Simulation summary

* AgK4Cl5 (I4), (1 0 0) slab, 9.5 Å film: HSE06 hybrid DFT average distance from each atom to its closest neighbor 2.855 angstrom, distance between the top and bottom atomic planes of the slab 8.986 angstrom, minimum atomic pair distance r_min 2.608 angstrom
* CrMoC (P3m1), (11-20) slab, 4.4 Å film: HSE06 hybrid DFT WF 4.0 eV